First-principles data

DFT (r2SCAN) run on Ca at the Σ5 (210)/[001] symmetric tilt GB in body-centred cubic Mo, substituting on the most open Mo site, one solute atom per 0.89 nm² (remark: this method missed its lab check) finished: impurity segregation energy with respect to the substitutional position in bulk Mo (negative = attractive) = -1.54 eV